Q: What does hybrid DFT (HSE06) give for a Lu–Nb defect pair (LuHf–NbHf) in m-hafnia (charge -1, spin 1/2, about C1 symmetry, nucleus: Nb with 7 O at 2.00 to 2.27 Å, part of the defect and with the most spin) (remark: not checked against measurements; the sign means little, as η is near 1)?
A: The quadrupole coupling eQVzz/h of ⁹³Nb is -115 MHz and the field-gradient asymmetry η is 0.98.

Task: estimate the PBEsol on HSE06 geometries result for a Ge–Nb defect pair (GeZr–NbZr) in monoclinic zirconium dioxide (charge -2, spin 1/2, about C1 symmetry, nucleus: Nb with 7 O at 2.00 to 2.28 Å, part of the defect and with the most spin) (remark: not checked against measurements).
Answer: quadrupole coupling eQVzz/h of ⁹³Nb -95.3 MHz